Simulation summary

We ran r²SCAN on In1 Mo1 Pt6 in P4/mmm and found that its mean combined spin moment of each Mo atom and the polarization it induces is 1.09 μB. When C2 Na1 O6 Ru1 in R-3 is calculated with r²SCAN, the mean combined spin moment of each Ru atom and the polarization it induces is 1 μB. We ran r²SCAN on O12 Rh1 Sc6 in R-3 and found that its mean combined spin moment of each Rh atom and the polarization it induces is 3 μB. We ran r²SCAN on Cr2CAs in R-3m and found that its mean combined spin moment of each Cr atom and the polarization it induces is 2.15 μB. We ran r²SCAN+U on NiP4O11 in P21/c and found that its mean combined spin moment of each Ni atom and the polarization it induces is 2 μB. When FeAuBr3Cl in P1 is calculated with r²SCAN+U+rVV10, the mean combined spin moment of each Fe atom and the polarization it induces is 5 μB. We ran r²SCAN on Mg14CoVO16 in P4/mmm and found that its mean combined spin moment of each Co atom and the polarization it induces is 2.91 μB and its mean combined spin moment of each V atom and the polarization it induces is 2.93 μB. We ran r²SCAN on LaRu3Ga2 in P6/mmm and found that its mean combined spin moment of each Ru atom and the polarization it induces is 0.78 μB. When Cu3 Fe1 S4 in I-42m is calculated with r²SCAN, the mean combined spin moment of each Fe atom and the polarization it induces is 3.04 μB. When Fe2 O13 Ru2 Sr8 in C2/m is calculated with r²SCAN, the mean combined spin moment of each Fe atom and the polarization it induces is 4.61 μB and the mean combined spin moment of each Ru atom and the polarization it induces is 1.45 μB. When O7 Pt2 Zn2 in Fd-3m is calculated with r²SCAN, the mean combined spin moment of each Pt atom and the polarization it induces is 0.58 μB. We ran r²SCAN+U+rVV10 on CoPtCl6 in C2/c and found that its mean combined spin moment of each Co atom and the polarization it induces is 3 μB.